Calculated properties

1. D022 VPt3 (I4/mmm), +2.4% biaxial strain in (001), no Poisson relaxation: GGA-PBEsol average nearest-neighbor distance ⟨d_NN⟩ 2.771 angstrom, shortest center-to-vertex distance in the Pt coordination polyhedron 2.771 angstrom, first-shell Pt bond distance (max.) 2.780 angstrom